We ran HSE06 on r2SCAN geometries on the Si recoil in elemental silicon (Si) (space group Fd-3m) (PKA coordinated by 4 Si, 144-atom supercell, 0 K, recoil direction [0.83 -0.98 -1], 5° from the direction to a bonded neighbor, impact parameter 0.2 Å with the Si atom 2.4 Å ahead, single trajectory, PKA energy 14.3 eV) (remark: not checked against measurements) and found that its excess potential energy ΔE_pot over the pristine lattice at the trajectory's highest-energy snapshot is 11.72 eV.

When a recoiling C atom in SiC (space group F-43m) (bonded to 4 Si, 184-atom cell at 0 K, kicked about 3° off [111], 68° from pointing at a bonded neighbour, on a line that passes 1.6 Å from the Si atom 3.2 Å ahead, one trajectory after a recoil of 20.6 eV) is calculated with HSE06 on r2SCAN geometries (remark: not checked against measurements), the excess potential energy ΔE_pot over the pristine lattice at the trajectory's highest-energy snapshot is 17.73 eV.

We ran r2SCAN molecular dynamics on a recoiling Mg atom in MgO (space group Fm-3m) (bonded to 6 O, 184-atom cell at 0 K, kicked about 3° off [211], 37° from pointing at a bonded neighbour, on a line that passes 1.1 Å from the O atom 3.5 Å ahead, one trajectory after a recoil of 56.3 eV) and found that its potential energy relative to the perfect crystal at 385.67 fs is 19.13 eV.

When the O recoil in aluminum(III) oxide (Al2O3) (corundum lattice, primary knock-on atom with 4 bonds to Al, 190-atom simulation cell at 0 K, initial velocity along [-0.23 1 -0.77 0.51], 55° off the direction of a bond partner, impact parameter 0.7 Å for the O atom 2.6 Å ahead, one run at a recoil energy of 39.1 eV) is calculated with RPBE on r2SCAN geometries (remark: not checked against measurements), the excess potential energy ΔE_pot over the pristine lattice at the trajectory's highest-energy snapshot is 28.37 eV.

When the Si recoil in SiGe (space group F-43m) (primary knock-on atom with 4 bonds to Ge, initial kinetic energy 22.6 eV, directed along [1 1 0.17], 28° from head-on with a bonded neighbor, aimed 0.5 Å wide of the Si atom 3.9 Å ahead, one 144-atom simulation at 0 K) is calculated with HSE06 on r2SCAN geometries (remark: not checked against measurements), the excess potential energy ΔE_pot over the pristine lattice at the trajectory's highest-energy snapshot is 18.03 eV.

When a recoiling Al atom in AlN (space group P63mc) (wurtzite structure, bonded to 4 N, 192-atom cell at 0 K, kicked along [-0.7 1 -0.3 0.12], 50° from pointing at a bonded neighbour, on a line that passes 0.8 Å from the Al atom 3.0 Å ahead, one trajectory after a recoil of 39.1 eV) is calculated with r2SCAN molecular dynamics, the potential energy relative to the perfect crystal at 3.36 fs is 2.73 eV, the potential energy relative to the perfect crystal at 4.72 fs is 4.67 eV, the potential energy relative to the perfect crystal at 7.54 fs is 8.21 eV, the potential energy relative to the perfect crystal at 10.54 fs is 12.39 eV, the potential energy relative to the perfect crystal at 16.61 fs is 16.27 eV and the potential energy relative to the perfect crystal at 24.52 fs is 19.19 eV.

When the C recoil in carbon (C) (space group Fd-3m) (single 32.6 eV recoil event, 4 C nearest neighbours, 184-atom supercell at 0 K, initial velocity ~3° from [100] and 52° from the vector to one of those neighbours, aimed to miss the C atom 3.5 Å ahead by 0.2 Å) is calculated with HSE06 on r2SCAN geometries (remark: not checked against measurements), the excess potential energy ΔE_pot over the pristine lattice at the trajectory's highest-energy snapshot is 30.63 eV.

When the Si recoil in trisilicon tetranitride (Si3N4) (β-Si3N4 form, 0 K, 182-atom system, one knock-on event transferring 39.1 eV to an atom with 4 bonded N neighbours, aimed 25° away from one and about 3° away from [11-20], initial line of flight missing the N site 1.6 Å ahead by 0.7 Å) is calculated with r2SCAN molecular dynamics, the potential energy relative to the perfect crystal at 3.43 fs is 7.68 eV, the potential energy relative to the perfect crystal at 4.84 fs is 12.75 eV, the potential energy relative to the perfect crystal at 7.18 fs is 11.91 eV, the potential energy relative to the perfect crystal at 11.37 fs is 15.48 eV, the potential energy relative to the perfect crystal at 16.87 fs is 21.64 eV and the potential energy relative to the perfect crystal at 24.65 fs is 26.66 eV.

When the As recoil in gallium monoarsenide (GaAs) (space group F-43m) (primary knock-on atom with 4 bonds to Ga, initial kinetic energy 24.8 eV, directed along [-0.08 -1 -0.75], 33° from head-on with a bonded neighbor, aimed 0.6 Å wide of the As atom 4.0 Å ahead, one 144-atom simulation at 0 K) is calculated with PBEsol on r2SCAN geometries (remark: not checked against measurements), the excess potential energy ΔE_pot over the pristine lattice at the trajectory's highest-energy snapshot is 16.69 eV.

We ran PBEsol on r2SCAN geometries on a recoiling Hf atom in HfO2 (monoclinic baddeleyite structure, axes a < b < c, β = 99°, bonded to 7 O, 192-atom cell at 0 K, kicked along [1 0.27 -0.19], 39° from pointing at a bonded neighbour, on a line that passes 0.9 Å from the O atom 4.3 Å ahead, one trajectory after a recoil of 11.9 eV) (remark: not checked against measurements; may be off, as a trajectory didn't conserve energy well) and found that its excess potential energy ΔE_pot over the pristine lattice at the trajectory's highest-energy snapshot is 9.19 eV.

We ran r²SCAN on the Ge recoil in germanium (Ge) (space group Fd-3m) (single 9.95 eV recoil event, 4 Ge nearest neighbours, 144-atom supercell at 0 K, initial velocity ~3° from [-1-1-1] and 69° from the vector to one of those neighbours, aimed to miss the Ge atom 4.2 Å ahead by 2.1 Å) (remark: not checked against measurements) and found that its excess potential energy ΔE_pot over the pristine lattice at the trajectory's highest-energy snapshot is 8.68 eV.

When the O recoil in silicon(IV) oxide (SiO2) (α-quartz type, PKA coordinated by 2 Si, 180-atom supercell, 0 K, recoil direction [-0.02 0.02 0.01 -1], 43° from the direction to a bonded neighbor, impact parameter 1.1 Å with the Si atom 1.2 Å ahead, PKA energy 22.6 eV, single trajectory) is calculated with PBEsol on r2SCAN geometries (remark: not checked against measurements), the excess potential energy ΔE_pot over the pristine lattice at the trajectory's highest-energy snapshot is 16.49 eV.